First-principles data

a free-standing (001) film of 6 cation layers cut from antipolar orthorhombic (Pbca) HfO2, indexed on a 10.0 × 5.2 × 5.0 Å cell, with 2 × (O replaced by 2 F) on each face per 52 Å² cell
functional: PBEsol on r2SCAN+rVV10 geometries
remark: not checked against measurements
surface energy per unit area (mean of both faces, relative to the crystal and free HF and H2O at 0 K): 0.28 J/m2
relative energy ΔE with the bulk m-phase (P21/c) and isolated HF and H2O at 0 K as reference states: 118.7 meV per cation
relative energy of the parent bulk polymorph, referenced to bulk monoclinic P21/c: 42.3 meV per cation
ΔE per O → 2 F exchange vs. the bare slab (HF in, H2O out, negative if favorable): -2.415 eV
abs(E_vac(top face) − E_vac(bottom face)): 0.00 eV